Formula & Space group & Theory & Energy of mixing from Sr5CaO6 and Ba5CaO6 in the C2/m structure [meV/atom] \\
\hline
monoclinic Ba2Sr3CaO6 & C2, monoclinic & HSE06 & 18.50 \\